the aqueous equilibrium [ZrCl3(OH)(H2O)2] + Cl⁻ + H⁺ ⇌ [ZrCl4(H2O)2] + H2O | ωB97M-V/SMD//B3LYP-D4 with 12 explicit outer waters (remark: not checked against measurements, and ωB97M-V/SMD's mean absolute error on binding constants is 1.8 log units) | base-10 logarithm of the equilibrium constant at 25 °C: -5.4 | standard Gibbs free energy of reaction at 25 °C: 31.1 kJ mol⁻¹
formation of [Ti(H3SiO4)2(H2O)4]²⁺ from [Ti(H3SiO4)(OH)(H2O)4]²⁺ and H4SiO4 in aqueous solution with release of H2O, ligand, in any protonation state: silicate | PBE0-D3(BJ)/SMD//B3LYP-D4 with 12 explicit outer waters (remark: not checked against measurements, and ωB97M-V/SMD's mean absolute error on binding constants is 1.8 log units) | base-10 logarithm of the equilibrium constant at 25 °C: -2.2
aqueous equilibrium [Sb(OH)4]⁻ + C6H6O2 ⇌ [Sb(C6H4O2)(OH)2]⁻ + 2 H2O, ligand, in any protonation state: catecholate | PBE0-D3(BJ)/SMD//B3LYP-D4 with no outer waters (remark: not checked against measurements, and ωB97M-V/SMD's mean absolute error on binding constants is 8.1 log units) | base-10 logarithm of the equilibrium constant at 25 °C: 10.4
aqueous ligand substitution [BF2(OH)(H2O)] + HF → [BF3(H2O)] + H2O | ωB97M-V/SMD//B3LYP-D4 with no outer waters (remark: not checked against measurements, and ωB97M-V/SMD's mean absolute error on binding constants is 8.1 log units) | base-10 logarithm of the equilibrium constant at 25 °C: 5.3 | standard Gibbs free energy of reaction at 25 °C: -30.4 kJ mol⁻¹
the aqueous equilibrium [MoO2(O2)(H2O)2] + H2O2 ⇌ [MoO(O2)2(H2O)2] + H2O, ligand, in any protonation state: peroxide | LC-ωPBE-D3(BJ)/SMD//B3LYP-D4 with no outer waters (remark: not checked against measurements, and ωB97M-V/SMD's mean absolute error on binding constants is 8.1 log units) | base-10 logarithm of the equilibrium constant at 25 °C: 6.1
the aqueous equilibrium [GeF2(OH)2(H2O)2] + HF ⇌ [GeF3(OH)(H2O)2] + H2O | LC-ωPBE-D3(BJ)/SMD//B3LYP-D4 with no outer waters (remark: not checked against measurements, and ωB97M-V/SMD's mean absolute error on binding constants is 8.1 log units) | base-10 logarithm of the equilibrium constant at 25 °C: 6.5
aqueous ligand substitution [Ru(OH)4(H2O)2] + H2O2 → [Ru(HO2)(OH)3(H2O)2] + H2O, ligand, in any protonation state: peroxide | ωB97M-V/SMD//B3LYP-D4 with no outer waters (remark: not checked against measurements, and ωB97M-V/SMD's mean absolute error on binding constants is 8.1 log units) | base-10 logarithm of the equilibrium constant at 25 °C: 4.3 | standard Gibbs free energy of reaction at 25 °C: -24.4 kJ mol⁻¹
aqueous equilibrium [MoO2(OH)2(H2O)] + Cl⁻ + H⁺ ⇌ [MoO2Cl(OH)(H2O)2] | PBE0-D3(BJ)/SMD//B3LYP-D4 with 12 explicit outer waters (remark: not checked against measurements, and ωB97M-V/SMD's mean absolute error on binding constants is 1.8 log units) | base-10 logarithm of the equilibrium constant at 25 °C: -0.3
aqueous ligand substitution [NbO(OH)4(H2O)]⁻ + C2H4O2 → [NbO(C2H3O2)(OH)3(H2O)]⁻ + H2O, ligand, in any protonation state: acetate | ωB97M-V/SMD//B3LYP-D4 with no outer waters (remark: not checked against measurements, and ωB97M-V/SMD's mean absolute error on binding constants is 8.1 log units) | base-10 logarithm of the equilibrium constant at 25 °C: 5.1 | standard Gibbs free energy of reaction at 25 °C: -29.0 kJ mol⁻¹
ligand exchange between [SiF4(OH)2]²⁻ and HF in water (yielding [SiF5(OH)]²⁻ + H2O) | DLPNO-CCSD(T)/CBS//B3LYP-D4 plus ωB97M-V/SMD solvation with no outer waters (remark: not checked against measurements, and ωB97M-V/SMD's mean absolute error on binding constants is 8.1 log units) | base-10 logarithm of the equilibrium constant at 25 °C: 11.9
reaction [Zr(OH)4(H2O)2] + CH3O3S⁻ + H⁺ ⇌ [Zr(CH3O3S)(OH)3(H2O)2] + H2O in aqueous solution, ligand, in any protonation state: methanesulfonate | DLPNO-CCSD(T)/CBS//B3LYP-D4 plus ωB97M-V/SMD solvation with no outer waters and a literature proton hydration energy (remark: not checked against measurements, and ωB97M-V/SMD's mean absolute error on binding constants is 8.1 log units) | base-10 logarithm of the equilibrium constant at 25 °C: 7.2
the aqueous equilibrium [TaO(OH)3(H2O)2] + HF ⇌ [TaF(OH)4(H2O)] + H2O | ωB97M-V/SMD//B3LYP-D4 with 12 explicit outer waters (remark: not checked against measurements, and ωB97M-V/SMD's mean absolute error on binding constants is 1.8 log units) | base-10 logarithm of the equilibrium constant at 25 °C: 6.5 | standard Gibbs free energy of reaction at 25 °C: -37.2 kJ mol⁻¹
aqueous ligand substitution [NbO(OH)3(H2O)2] + H3PO4 → [NbO(H2PO4)(OH)2(H2O)2] + H2O, ligand, in any protonation state: phosphate | ωB97M-V/C-PCM//B3LYP-D4 with no outer waters (remark: not checked against measurements, and ωB97M-V/SMD's mean absolute error on binding constants is 8.1 log units) | base-10 logarithm of the equilibrium constant at 25 °C: 5.8
reaction [TaO(OH)3(H2O)2] + H2PO2⁻ + H⁺ ⇌ [Ta(H2PO2)(OH)4(H2O)] + H2O in aqueous solution, ligand, in any protonation state: hypophosphite | DLPNO-CCSD(T)/CBS//B3LYP-D4 plus ωB97M-V/SMD solvation with no outer waters and a literature proton hydration energy (remark: not checked against measurements, and ωB97M-V/SMD's mean absolute error on binding constants is 8.1 log units) | base-10 logarithm of the equilibrium constant at 25 °C: 7.6
reaction [TaO(OH)3(H2O)2] + C3H7NO3 ⇌ [Ta(C3H6NO3)(OH)4] + 2 H2O in aqueous solution, ligand, in any protonation state: L-serinate | ωB97M-V/SMD//B3LYP-D4 with 12 explicit outer waters (remark: not checked against measurements, and ωB97M-V/SMD's mean absolute error on binding constants is 1.8 log units) | base-10 logarithm of the equilibrium constant at 25 °C: 1.5 | standard Gibbs free energy of reaction at 25 °C: -8.6 kJ mol⁻¹
the aqueous equilibrium [Sn(OH)4(H2O)2] + H3PO4 ⇌ [Sn(H2PO4)(OH)3(H2O)2] + H2O, ligand, in any protonation state: phosphate | DLPNO-CCSD(T)/CBS//B3LYP-D4 plus ωB97M-V/SMD solvation with no outer waters (remark: not checked against measurements, and ωB97M-V/SMD's mean absolute error on binding constants is 8.1 log units) | base-10 logarithm of the equilibrium constant at 25 °C: 7.4